First-principles data

H/Ge(111) at 1 ML coverage (one H atop each surface Ge), band of the symmetric Hf-Cl stretch of Cl bonded to Hf (one mode per cell) at the reacting site after the step Ge-H* + HfCl4 → Ge-HfCl3* + HCl, computational cell 1.2 nm² in area by r²SCAN+rVV10 (remark: not checked against measurements; this method's intensities are noisy on Si and Ge, and weak ones by twofold or more; the product may have lower forms) → infrared intensity (per cell, field normal to the surface) 13 km/mol
the transition state of the gas-phase reaction MoCl5 + Si(OH)2(OSiH3)2 → Mo(OSi(OH)(OSiH3)2)Cl4 + HCl, doublet path; second reactant: a molecular model of a geminal silanol; surface modeled: silica by ωB97X-D3(BJ) → magnitude of the imaginary frequency 1011 cm-1, total Hirshfeld charge on the first reactant's atoms 0.04 e, net spin population on the first reactant's atoms 0.99